{"compound": "PbSnS3", "space_group": "Pnma", "system": "(100) surface, ending in Pb over S", "method": "r²SCAN+rVV10", "isotropic surface stress f (tensile positive) [N/m]": 0.4}
{"compound": "NiAg2O2 (110)", "space_group": "C2/m, monoclinic", "system": "O termination above Ag", "method": "r2SCAN meta-GGA", "isotropic surface stress f (tensile positive) [N/m]": 0.1}
{"compound": "GdRbS2 (0001)", "space_group": "R-3m, rhombohedral", "system": "half a plane of Rb termination above S", "method": "r²SCAN+rVV10", "isotropic surface stress f (tensile positive) [N/m]": 0.0}
{"compound": "Pt4Pd3Fe (101)", "space_group": "I4/mmm, tetragonal", "system": "half a plane of Fe termination above Pt", "method": "r2SCAN meta-GGA", "isotropic surface stress f (tensile positive) [N/m]": 2.0}
{"compound": "Rh2Mg5 (0001)", "space_group": "P6_3/mmc, hexagonal", "system": "half a plane of Mg termination above 3 Mg", "method": "r2SCAN meta-GGA", "isotropic surface stress f (tensile positive) [N/m]": 1.8}
{"compound": "Mo2As3 (100)", "space_group": "C2/m, monoclinic", "system": "As termination above As and As", "method": "r2SCAN meta-GGA", "isotropic surface stress f (tensile positive) [N/m]": 2.3}
{"compound": "Hg4TeS3 (010)", "space_group": "Pmn2_1, orthorhombic", "system": "Hg termination above Te", "method": "r²SCAN+rVV10", "isotropic surface stress f (tensile positive) [N/m]": 0.5}
{"compound": "AlY5 (100)", "space_group": "P4/mmm, tetragonal", "system": "half a plane of Y2Al termination above 3 Y", "method": "r2SCAN meta-GGA", "isotropic surface stress f (tensile positive) [N/m]": 0.7}
{"compound": "WTi (001)", "space_group": "Pmmn, orthorhombic", "system": "2 Ti termination above WTi", "method": "r2SCAN meta-GGA", "isotropic surface stress f (tensile positive) [N/m]": 1.7}
{"compound": "BaMg5Ag2", "space_group": "Immm", "system": "(103) surface, ending in Ag over BaMg5", "method": "r2SCAN meta-GGA", "isotropic surface stress f (tensile positive) [N/m]": 0.2}
{"compound": "Zn2Ba (110)", "space_group": "C2/c, monoclinic", "system": "Ba termination above Zn", "method": "r2SCAN meta-GGA", "isotropic surface stress f (tensile positive) [N/m]": 0.9}
{"compound": "RhLi3H6 (001)", "space_group": "Pnma, orthorhombic", "system": "H termination above half a plane of Li and 2 H", "method": "r2SCAN meta-GGA", "isotropic surface stress f (tensile positive) [N/m]": 0.3}